Calculated properties

third intermediate, HF(aq) cleavage of Si-N in SiF3-NHSiH3 (Si₃N₄ cluster), 6 further explicit waters, etchant at 1 mol/L, associative path; at this point: adduct by ωB97M-V/SMD//B3LYP-D4 -> WBI of the Si–N bond to the leaving group 0.44, IAO net charge q(Si) of the central atom 1.98 e, IAO charge on the leaving N -0.94 e, Wiberg bond index of the newly formed Si–O bond 0.44
Mg1 O1, Tc incorporated on the Mg sublattice (Tc_Mg), charge +2, spin 3/2, about Oh symmetry, nucleus: Tc with 6 O at 2.02 Å, part of the defect and with the most spin by PBEsol on HSE06 geometries -> net unpaired spin inside the atomic Voronoi polyhedron 2.196 electrons
magnesium and titanium co-doped Al0.75Sc0.25N, hexagonal BN-like polymorph with planarity enforced, 8.33% and 8.33% of cation sites respectively, fully relaxed Al28Sc12Ti4Mg4N48 supercell, one special quasi-random structure by HSE06 on r2SCAN+rVV10 geometries (remark: not checked against measurements) -> energy difference from the wurtzite phase, E − E_wurtzite 44.5 meV per formula unit
bilayer of GaSe-type In2SeTe (Se-In-In-Te from the bottom) in AbbA BaaB stacking, sites labeled bottom to top, uppercase for anions and lowercase for cations by r2SCAN+rVV10 -> interlayer spacing d (between the facing atomic planes) 3.294 Å, interlayer shear mode of rigid layers 11.3 cm⁻¹, rigid-layer breathing mode frequency 21.8 cm⁻¹
Ru1 Si1 (Pm-3m), Os interstitial (Os_i) by PBEsol on r2SCAN geometries (remark: not checked against measurements; it pushes an atom of Ru off its site) -> solution energy of Os relative to bulk Os 7.91 eV
Si, Cl interstitial (Cl_i), charge 0, spin 1/2, about C2 symmetry, nucleus: Si with 4 Si at 2.34 to 2.36 Å, 5.43 Å from the atom with the most spin, mean of 2 alike by r2SCAN on HSE06 geometries (remark: the cell is far too small for this state; sensitive to the k-mesh; the isotropic part lacks core polarization) -> isotropic ²⁹Si hyperfine parameter A_iso -19.8 MHz, ²⁹Si anisotropic hyperfine parameter b (with A∥ = a + 2b) -0.90 MHz
cubic BAs (F-43m), Si–Si complex (Si_B–Si_As), minimum-energy configuration at every charge state by HSE06 (remark: not checked against measurements) -> minimum principal component of the elastic dipole tensor for q = 0 (positive = expansive) 10.0 eV, second-largest principal component of the elastic dipole tensor for charge state 0 (positive if the defect expands the lattice) 10.0 eV, maximum eigenvalue of the elastic dipole tensor Pij for q = 0 (positive = expansive) 11.2 eV
Ga1 In1 O4 Zn1 (P2/m), vacancy–N complex (Vac_Zn–N_O), cation-ordered structure, O site coordinated by 2 Ga + 2 Zn (mean distance 1.99 Å), total magnetic moment 2 μB for q = +1 and 1 μB for q = 0 by HSE06 + one-dimensional multiphonon theory (remark: one charge is never the lowest (negative U); such values missed their lab check badly, and real capture can be far faster) -> direct multiphonon hole capture cross-section at 300 K, charge state 0 3.1e-19 cm², direct multiphonon hole capture cross-section at 150 K, charge state 0 9.9e-20 cm², direct multiphonon hole capture cross-section at 450 K, charge state 0 8.8e-19 cm², hole trapping coefficient at 300 K via direct multiphonon emission, trap charge state 0 prior to capture 2.6e-12 cm³/s, Ea(σp) near 300 K, q = 0 before capture 0.06 eV
SiF3(SiH2CH3) + H2O2 → SiF3(OSiH2CH3) + H2O (in water), non-ionized species at 1 mol·L⁻¹ in pure water, solvent not modeled explicitly by r2SCAN-D4/SMD//B3LYP-D4 (remark: checked against only a few measurements) -> ΔG_rxn at 25 °C -539.0 kJ mol⁻¹
amorphous In-Zn oxide (In:Zn = 5:1), In atom (bonded to 5 O; 3.40 Å from the defect) at an O vacancy (charge +2; the missing O was bonded to 3 In; nearest metals In at 2.5 Å, In at 2.6 Å, In at 2.6 Å, In at 3.4 Å and In at 3.4 Å) by LAK on r2SCAN geometries (remark: such values missed their lab check, which had only other elements; a learned potential made the glass) -> ¹¹⁵In NQCC (C_Q) 244 MHz
amorphous-phase Sc2O3, one H2 molecule by transition-state theory on r2SCAN on r2SCAN+rVV10 geometries (remark: not checked against measurements; a learned potential made the glass; for the intact gas, which may also react with the glass; uncertain by an order of magnitude or more; a real film may be far more permeable; in some cells the top is approximate, as no saddle converged, or a lower path may be missing) -> log10 permeability in mol/(m s Pa) at 25 °C (dilute-gas limit, median of 5 cells) -51.4, log10 permeability in mol/(m s Pa) at 200 °C (dilute-gas limit, median of 5 cells) -37.6, log10 permeability in mol/(m s Pa) at 400 °C (dilute-gas limit, median of 5 cells) -30.6
N dangling bond backed by two Si in which S replaces the N, near the interface of Si3N4 on Si(001), in the amorphous Si3N4, 0.4 Å away from interface 1 by TASK (remark: one site in one model; one charge is only metastable; the glass itself may hold the carrier; its depth differs with its charge; the same calculation in HSE06 missed its lab check) -> +2/+1 trap level above the silicon valence band edge -0.55 eV
Al3 Nb1 (I4/mmm), Zr incorporated on the Al sublattice (Zr_Al), lowest-energy inequivalent site by optB86b-vdW on r2SCAN geometries (remark: not checked against measurements) -> heat of solution of zirconium (references: bulk Zr and bulk Al) 0.86 eV
a C dangling bond (backed by three C, a C on a Si site of the top layer) with added SH near the interface of SiO2 on the polar faces of 4H-SiC (model 4), 1.1 Å into the 4H-SiC from interface 1, the Si face, (0001), of 4H-SiC against SiO2 by r²SCAN (remark: one site in one model; its depth differs with its charge; this method missed its lab check) -> S–H bond length in charge state 0 1.331 Å, S-H stretch harmonic vibrational frequency in the 0 charge state 2741 cm⁻¹, S-H stretching-mode wavenumber including anharmonicity, charge state 0 2631 cm⁻¹, harmonic ω(S-D) at charge state 0 1968 cm⁻¹, anharmonic stretch wavenumber of the S-D bond, charge 0 1911 cm⁻¹
Mg substitutional at the Se site of freestanding single-layer 2H-WSe2 by dielectric-dependent range-separated hybrid r2SCAN (remark: such values missed their lab check) -> ε(+/0) − Ev 0.72 eV, Ec − ε(+/0) 1.86 eV, position of the +1/0 defect transition level relative to E_vac -5.05 eV, ε(0/-) − Ev 1.95 eV, Ec − ε(0/-) 0.63 eV, position of the 0/-1 defect transition level relative to E_vac -3.82 eV
Au (Fm-3m), N migration by the interstitial mechanism, at the highest saddle for diffusion in three dimensions, N next to 6 Au by r²SCAN -> vibrational quantum of N for the lower of two modes orthogonal to the reaction coordinate (rigid host) 57 meV, higher vibrational energy ħω of N perpendicular to the migration path (host atoms fixed) 57 meV